Within r2SCAN, an O atom (bonded to 3 In and 1 Zn; 3.31 Å from the defect) at an O vacancy holding one H (charge +1; as H on metal; the missing O was bonded to 1 In and 2 Ga; nearest metals Ga at 1.9 Å, Ga at 2.1 Å, In at 2.3 Å, Zn at 2.8 Å and Zn at 3.1 Å) in amorphous InGaZnO₄ (remark: such values missed their lab check; a learned potential made the glass; includes a lasting rearrangement of the glass) is found to have a NQCC C_Q for ¹⁷O of -2.33 MHz and an asymmetry η_Q of the quadrupole coupling tensor of 0.60.